DFT results

formula	space group	system	method	remark	result
3C-carborundum	-	B(C) defect, 3C polytype, charge 0, spin 1/2, about C1 symmetry, nucleus: C with 4 Si at 1.88 to 1.90 Å, 3.12 Å from the atom with the most spin	PBEsol on HSE06 geometries	-	A_iso(¹³C) 8.17 MHz; dipolar part of the ¹³C hyperfine interaction, (A∥ − A_iso)/2 5.75 MHz; spin density integrated over the atom's Voronoi cell 0.054 electrons
C	Fd-3m	Cl on C's site, charge +1, spin 1, about C2v symmetry, nucleus: C with 4 C at 1.48 to 1.56 Å, 1.48 Å from the atom with the most spin, mean of 4 alike	r2SCAN on HSE06 geometries	in a test radical the isotropic part was over 25% off the all-electron value	A_iso(¹³C) -9.34 MHz; dipolar part of the ¹³C hyperfine interaction, (A∥ − A_iso)/2 0.51 MHz